Computed values

According to Boltzmann transport with scattering in proportion to the density of states (r²SCAN's bands fitted to HSE06's, with spin-orbit coupling), ordered Mg$_{0.25}$Hg$_{0.25}$Cd$_{0.5}$Te in #121 (temperature: 600, bands: hse06, doping: 19) has a Seebeck coefficient α at 600 K for 10¹⁹ cm⁻³ electron doping with relaxation time τ ∝ 1/DOS of -83 μV/K and a Seebeck coefficient at 600 K and a hole concentration of 10¹⁹ cm⁻³ (scattering rate proportional to the DOS) of 317 μV/K. At the Boltzmann transport with scattering in proportion to the density of states (r²SCAN's bands fitted to HSE06's, with spin-orbit coupling) level, ordered Sr$_{0.5}$Ca$_{0.5}$O$_2$ in #5 (temperature: 600, bands: hse06, doping: 19) shows a Seebeck coefficient α at 600 K for 10¹⁹ cm⁻³ electron doping with relaxation time τ ∝ 1/DOS of -457 μV/K and a Seebeck coefficient at 600 K and a hole concentration of 10¹⁹ cm⁻³ (scattering rate proportional to the DOS) of 428 μV/K.